As<sub>2</sub>FeHf<sub>3</sub>Sc<sub>3</sub> [No. 189]
functional: r2SCAN
Drude plasma energy ħΩ_p: 2.32 eV
r.m.s. Fermi speed: 2.64 ×10⁵ m/s
ρ·λ: 25.4 ×10⁻¹⁶ Ω m²
minimum unscreened plasma frequency: 1.70 eV
maximum Drude plasma frequency: 3.22 eV
product of resistivity and electron mean free path along the most favourable axis: 13.9 ×10⁻¹⁶ Ω m²

HfMg<sub>2</sub> [No. 139]
functional: r2SCAN
Drude plasma energy ħΩ_p: 3.95 eV
r.m.s. Fermi speed: 5.49 ×10⁵ m/s
ρ·λ: 18.8 ×10⁻¹⁶ Ω m²
minimum unscreened plasma frequency: 2.10 eV
maximum Drude plasma frequency: 4.60 eV
product of resistivity and electron mean free path along the most favourable axis: 14.2 ×10⁻¹⁶ Ω m²

NiPd<sub>6</sub>Ti<sub>2</sub> [No. 69]
functional: r2SCAN
Drude plasma energy ħΩ_p: 3.59 eV
r.m.s. Fermi speed: 4.88 ×10⁵ m/s
ρ·λ: 20.6 ×10⁻¹⁶ Ω m²
minimum unscreened plasma frequency: 3.14 eV
maximum Drude plasma frequency: 4.04 eV
product of resistivity and electron mean free path along the most favourable axis: 16.8 ×10⁻¹⁶ Ω m²

LiGe [I41/a]
functional: r2SCAN
Drude plasma energy ħΩ_p: 1.17 eV
r.m.s. Fermi speed: 4.05 ×10⁵ m/s
ρ·λ: 156 ×10⁻¹⁶ Ω m²
minimum unscreened plasma frequency: 1.09 eV
maximum Drude plasma frequency: 1.20 eV
product of resistivity and electron mean free path along the most favourable axis: 147 ×10⁻¹⁶ Ω m²